crystal, space group, functional, shortest nearest-neighbor distance [Å]
Pd-Au-In compound Pd₄AuIn, "C2/m, monoclinic", r²SCAN, 2.807